- Pt7Cu in Fm-3m, No. 225, -2% uniaxial strain along [111]: DFT (LDA) electronic density of states near the Fermi level (within about 0.2 eV) 1.211 states/eV per atom